First-principles data

Compound; Space group; Case; Method; Result
hexagonal Ga2InAu2; P63/mmc; -; DFT-PBE; electronic density of states near the Fermi level (within about 0.4 eV) 0.370 states/eV per atom
monoclinic BaN2 (barium pernitride); C2/c; Zr-for-Ba substitution (Zr_{Ba}), doped with 25% zirconium; DFT (r2SCAN); "a 6.835 Å; lattice parameter b 4.367 Å; c 6.692 Å; average distance from the dopant site to its 10 nearest neighbors 2.553 Å; ΔV/V (per-atom volumes) -12.75 %"